First-principles data

| compound | symmetry | theory | refractive index | birefringence | experiment |
|---|---|---|---|---|---|
| monoclinic CsVB2O6 | Cc, No. 9 | r²SCAN, of the electrons alone, at long wavelengths | 1.799 | 0.313 | - |
| monoclinic Ag2PbBr4 | C2/m, No. 12 | r²SCAN, of the electrons alone | 2.261 | 0.165 | - |
| orthorhombic WOBr3 | Immm, No. 71 | r²SCAN, of the electrons alone, at long wavelengths | 2.402 | 0.649 | - |
| rhombohedral KNaB2O4 | R3, No. 146 | PBEsol, of the electrons alone, at long wavelengths | 1.567 | 0.121 | - |
| Pb(SCN)Cl | P-1 | r²SCAN, of the electrons alone, at long wavelengths | 2.132 | 0.524 | - |
| orthorhombic BaNbO2N | Pmc2_1, No. 26 | r²SCAN, of the electrons alone | 2.413 | 0.133 | - |
| Ba2CaPbF8 | I4/mmm | r²SCAN, of the electrons alone, at long wavelengths | 1.578 | 0.004 | - |
| orthorhombic Na4Mg5Se5Cl4 | Pmmn, No. 59 | r²SCAN, of the electrons alone, at long wavelengths | 2.003 | 0.176 | - |
| cryolite-type Na3LuF6 | P21/c | r²SCAN, of the electrons alone, at long wavelengths | 1.398 | 0.012 | - |
| scheelite CaWO4 | - | r²SCAN, of the electrons alone, at long wavelengths | 1.899 | 0.011 | refractive index 1.92 (scheelite, at 589 nm, mean index), size of the birefringence 0.016 (scheelite, single crystal, at 589 nm) |
| chalcopyrite ZnGeP2 | I-42d | r²SCAN, of the electrons alone, at long wavelengths | 3.250 | 0.040 | refractive index 3.14 (at 2300 nm), size of the birefringence 0.039 (single crystal, positive uniaxial) |
| hexagonal LaB3N4 | P-6m2, No. 187 | r²SCAN, of the electrons alone, at long wavelengths | 2.233 | 0.156 | - |
| smirnite (Bi2O2(TeO3)) | - | r²SCAN, of the electrons alone, at long wavelengths | 2.240 | 0.073 | refractive index 2.46 (smirnite, at 589 nm, greatest principal value) |
| KNa2Ag2Cl5 | I4/mmm | PBEsol, of the electrons alone | 1.891 | 0.031 | - |
| orthorhombic TlNbWO6 | Imma, No. 74 | r²SCAN, of the electrons alone, at long wavelengths | 2.370 | 0.006 | - |
| cubic TlPt3O4 | Fm-3m, No. 225 | r²SCAN, of the electrons alone, at long wavelengths | 3.213 | 0.000 | - |
| orthorhombic KClO2 | Cmcm, No. 63 | r²SCAN, of the electrons alone, at long wavelengths | 1.580 | 0.230 | - |
| Na2TeO4 | Pbam | PBEsol, of the electrons alone, at long wavelengths | 1.816 | 0.295 | - |
| monoclinic ThTiO4 | P2_1/c, No. 14 | r²SCAN, of the electrons alone, at long wavelengths | 2.300 | 0.084 | - |
| tetragonal NiSi3P4 | I-42m, No. 121 | r²SCAN, of the electrons alone, at long wavelengths | 4.002 | 0.123 | - |
| α-NaVO3 | C2/c | r²SCAN, of the electrons alone, at long wavelengths | 1.780 | 0.211 | NaVO3 (β, metamunirite, Pnma): refractive index 1.78 (at 589 nm, least principal value) |
| NaBaLuF6 | I-4 | r²SCAN, of the electrons alone, at long wavelengths | 1.429 | 0.015 | - |
| Mg4Nb2O9 | P-3c1 | r²SCAN, of the electrons alone, at long wavelengths | 1.949 | 0.019 | - |
| cubic Na3SbSe4 | - | r²SCAN, of the electrons alone, at long wavelengths | 2.297 | 0.000 | - |
| cubic Ca3B2N4 | Pm-3m, No. 221 | r²SCAN, of the electrons alone, at long wavelengths | 2.014 | 0.000 | - |
| Ra3Al2N4 | Pnna | PBEsol, of the electrons alone, at long wavelengths | 2.655 | 0.127 | - |
| tetragonal Sc2UO5F2 | P4/mmm, No. 123 | r²SCAN, of the electrons alone, at long wavelengths | 1.904 | 0.109 | - |
| cubic Li4Ba3SrF12 | Im-3m, No. 229 | r²SCAN, of the electrons alone, at long wavelengths | 1.570 | 0.000 | - |
| trigonal Cs2HfF6 | P-3m1, No. 164 | r²SCAN, of the electrons alone, at long wavelengths | 1.494 | 0.023 | - |
| monoclinic LaIO4 | Cc, No. 9 | r²SCAN, of the electrons alone, at long wavelengths | 2.119 | 0.079 | - |
| tetragonal K2(N3)I | P4/mbm, No. 127 | r²SCAN, of the electrons alone, at long wavelengths | 1.661 | 0.132 | - |
| rhombohedral MoO2F2 | R3, No. 146 | r²SCAN, of the electrons alone | 1.668 | 0.036 | - |